Calculated properties

Crystal; System; Functional; Remark; Result
amorphous SiO2 with 4.1 × 10¹⁴ F atoms/cm²; "etch step (*O)2SiF2 + HF(g) + NH3(g) → (*O)SiF3 + *OH + NH3(g) (HF breaking the Si-O back bond, with NH3 as the proton's relay; once the site has reacted with 1 HF), fourfold-coordinated Si, initially 1.56/1.57 Å from its F neighbors and 1.60/1.60 Å from its O neighbors, 1.60 Å bond dissociates, 1.45 nm² simulation cell"; HSE06-D3(BJ)//r2SCAN+rVV10; "not checked against measurements; one patch of a glass that a learned potential made; one site of one small amorphous model; the surface is metastable, as it has a lower form"; "E_coads (both molecules before reaction, negative when bound) -1.11 eV; ΣE(isolated products) − ΣE(isolated reactants) -0.60 eV; ΔE_rxn from isolated reactants to adsorbed products (before desorption) -1.21 eV; desorption energy E_des of the volatile product 0.61 eV"
AlN(10-10) surface passivated with one fluorine atom on every top-layer aluminum and one hydrogen atom on every top-layer nitrogen; etch step *AlF + *N + HF(g) + H2O(g) → *AlF-F + *N-H + H2O(g), where F is shared with Al (HF splitting its H-F bond over AlF and N, with H2O as the proton's relay), supercell cross-section 0.93 nm²; r2SCAN+rVV10; not checked against measurements; "E_coads (both molecules before reaction, negative when bound) -1.27 eV; ΣE(isolated products) − ΣE(isolated reactants) 1.37 eV; reaction energy E_rxn (separated reactants to separated products, best of the sites sampled) -0.03 eV; ΔE_rxn from isolated reactants to adsorbed products (before desorption) 0.64 eV"